Calculated properties

Co6Pt2H (P-3m1) | r²SCAN | magnetic moment 1.32 μB/atom